[DFT-PBEsol] tetragonal BiSc₃Te₂ (I4/mmm, No. 139), (110) surface plane, 5.8 Å thin film: DOS near E_F (about ±0.2 eV) = 0.785 states/eV per atom
[DFT-r2SCAN] hexagonal Na₂K (P6₃/mmc, No. 194), (10-10) surface plane, 19.0 Å thin film: DOS near E_F (about ±0.2 eV) = 0.517 states/eV per atom